Calculated properties

| Crystal | Space group | Functional | Remark | Result |
|---|---|---|---|---|
| Cr-Au-Pd compound CrAuPd₆ | P4/mmm | MACE-MPA-0 (machine-learned potential) | not the ground state | second-order elastic constant C44 81.39 GPa; ν_VRH 0.334; longitudinal sound speed in the polycrystalline material 4.262 km s⁻¹; polycrystalline transverse sound velocity 2.127 km s⁻¹; Debye temperature derived from elastic moduli 284.4 K |
| cobalt palladium silicide (CoPdSi) | P4/nmm | SevenNet-0 (machine-learned potential) | - | second-order elastic constant C44 32.55 GPa; ν_VRH 0.397; longitudinal sound speed in the polycrystalline material 5.333 km s⁻¹; polycrystalline transverse sound velocity 2.204 km s⁻¹; Debye temperature derived from elastic moduli 317.1 K |
| Lu4Co2NiZn | R-3m | SevenNet-l3i5 (machine-learned potential) | - | second-order elastic constant C44 35.73 GPa; ν_VRH 0.369; longitudinal sound speed in the polycrystalline material 3.547 km s⁻¹; polycrystalline transverse sound velocity 1.614 km s⁻¹; Debye temperature derived from elastic moduli 205.3 K |
| SmHfSi | I4/mmm | SevenNet-l3i5 (machine-learned potential) | - | second-order elastic constant C44 23.76 GPa; ν_VRH 0.338; longitudinal sound speed in the polycrystalline material 3.774 km s⁻¹; polycrystalline transverse sound velocity 1.866 km s⁻¹; Debye temperature derived from elastic moduli 217.4 K |
| Hf-Mn-Pt compound HfMnPt₂ | P4/mmm | PET-OMat-S (machine-learned potential) | - | second-order elastic constant C44 102.5 GPa; ν_VRH 0.272; longitudinal sound speed in the polycrystalline material 3.963 km s⁻¹; polycrystalline transverse sound velocity 2.219 km s⁻¹; Debye temperature derived from elastic moduli 292.6 K |
| Fe-Ni compound Fe₃Ni₂ | P3̄m1 | PET-OMat-S (machine-learned potential) | - | second-order elastic constant C44 17.99 GPa; ν_VRH 0.428; longitudinal sound speed in the polycrystalline material 4.896 km s⁻¹; polycrystalline transverse sound velocity 1.735 km s⁻¹; Debye temperature derived from elastic moduli 250.7 K |
| Ag-Co-Sn compound AgCo₂Sn₄ | R3̄m | PET-OMat-S (machine-learned potential) | - | second-order elastic constant C44 34.06 GPa; ν_VRH 0.322; longitudinal sound speed in the polycrystalline material 3.882 km s⁻¹; polycrystalline transverse sound velocity 1.990 km s⁻¹; Debye temperature derived from elastic moduli 243.7 K |
| HgAsP | R3m | GGA-PBEsol | - | second-order elastic constant C44 3.47 GPa; ν_VRH 0.291 |
| Co-Cu-Al compound Co₃CuAl₂ | P3m1 | MACE-MPA-0 (machine-learned potential) | - | second-order elastic constant C44 60.62 GPa; ν_VRH 0.306; longitudinal sound speed in the polycrystalline material 5.779 km s⁻¹; polycrystalline transverse sound velocity 3.058 km s⁻¹; Debye temperature derived from elastic moduli 444.2 K |
| hafnium zirconium nickel antimonide (Hf₃Zr₃NiSb₂) | P6̄2m | PET-OMat-S (machine-learned potential) | - | second-order elastic constant C44 72.16 GPa; ν_VRH 0.289; longitudinal sound speed in the polycrystalline material 4.471 km s⁻¹; polycrystalline transverse sound velocity 2.434 km s⁻¹; Debye temperature derived from elastic moduli 292.5 K |
| magnesium cobalt palladium boride (MgCoPd₂B) | P4/mmm | PET-OMat-S (machine-learned potential) | - | second-order elastic constant C44 60.66 GPa; ν_VRH 0.341; longitudinal sound speed in the polycrystalline material 5.300 km s⁻¹; polycrystalline transverse sound velocity 2.604 km s⁻¹; Debye temperature derived from elastic moduli 365.9 K |
| LaMnSbO6 | P312 | rVV10+U | - | second-order elastic constant C44 58.85 GPa; maximum local spin moment 2.924 μ_B; ν_VRH 0.316; longitudinal sound speed in the polycrystalline material 6.139 km s⁻¹; polycrystalline transverse sound velocity 3.183 km s⁻¹; Debye temperature derived from elastic moduli 443.2 K |